Simulation summary

formula & symmetry & case & functional & remark & result \\
\hline
Hf$_3$In$_3$Rh$_2$ & P$\bar{6}$2m & substitutional Pt impurity at the Rh site, on 1 of 6 sublattice sites & AM05 & doubtful & density of states within about 0.4 eV of the Fermi level 0.488 states/eV per atom \\
As$_3$GaIn$_6$Sb$_4$ & Cm & - & r2SCAN & - & calculated band gap 0.00 eV \\
CaIrSn & P4/nmm & - & MACE-MPA-0 (machine-learned potential) & - & lowest optical phonon at the zone centre (negative if imaginary) 72.97 cm⁻¹ \\
Al$_3$GeV$_{12}$ & Pmmm & neutral vanadium monovacancy (site 3 of 5), 32-atom host supercell & WC & - & density of states within about 0.4 eV of the Fermi level 1.317 states/eV per atom \\